{"compound": "CuAl5", "space_group": "Pmmm, No. 47", "method": "HSE", "near-Fermi-level density of states (DOS, window half-width ≈ 0.2 eV) [states/eV per atom]": 0.277}